| Compound | Space group | Case | Functional | Remark | Result |
|---|---|---|---|---|---|
| (011) SrTi₄O₈ surface | P1̄, no. 2 | a half layer of O termination above a half layer of O and Ti | r²SCAN+U | - | shift of the outer O atoms toward the vacuum, relative to the slab midplane -0.13 Å |
| half-Heusler ScAuSn | - | gold vacancy defect (VAu) | r²SCAN with HSE06 band edges | - | trap level E_t − E_v (0/-) 0.03 eV; trap depth E_c − E_t (0/-) 0.28 eV |
| (131̄) AgBS₂ surface | C2/c, no. 15 | S termination above B | r²SCAN+rVV10 | - | azimuthally averaged tensile surface stress 0.3 N/m |
| C | Fd-3m | Al on C's site | HSE06 | shallow levels aren't counted | highest stable charge state 1 e; lower limit of the stable charge-state range -1 e |